First-principles data

orthorhombic C$_2$GeSi$_3$(110) (No. 20), 4.5 Å film
functional: DFT-PBEsol
ionisation energy: 4.25 eV

trigonal BeSSe$_2$Zn$_2$(11-20) (No. 156), 7.6 Å film
functional: DFT-PBEsol
CBM depth below vacuum: 3.38 eV

orthorhombic Hf$_2$O$_8$SiSn (No. 47)
functional: DFT-PBE
K$_0$: 209 GPa

Bi2Br3Cl3, sheet
functional: DFT-PBEsol
remark: doubtful: the cell and its end members may not have kept one structure
mixing energy relative to isostructural BiBr$_3$ and BiCl$_3$ sheets: 0.922 meV atom⁻¹

In4GaP3Sb2 (R3m)
functional: TPSS
theoretical bandgap: 0.00 eV

orthorhombic Al$_2$O$_5$Zr (No. 63)
functional: DFT-r2SCAN
volume: 11.1 Å³ per atom

monoclinic MgS$_3$Zn$_2$(010) (No. 9), 17.2 Å film
functional: PBE0@PBE
CBM depth below vacuum: 2.58 eV

orthorhombic AsPTa$_2$(010) (No. 44), 8.4 Å film
functional: optB88-vdW
density of states within about 0.2 eV of the Fermi energy: 0.635 states/eV per atom

monoclinic Se$_2$Te$_2$TiZr (No. 6), atomically thin sheet, 1 layer
functional: PBE+D3(BJ)
theoretical bandgap: 0.00 eV

hexagonal Ga$_2$PtZr$_6$ (No. 189), neutral vacancy on the zirconium sublattice (VZr) (14-fold site), 27-atom cell
functional: DFT-PBE
largest host-atom relaxation distance: 0.196 Å

hexagonal LaSr(11-20) (No. 187), 5.8 Å film
functional: DFT-PBE
density of states within about 0.2 eV of the Fermi energy: 1.105 states/eV per atom

monoclinic Cd$_4$PbS$_5$(010) (No. 12), 3.9 Å film
functional: DFT-r2SCAN
ionisation energy: 5.78 eV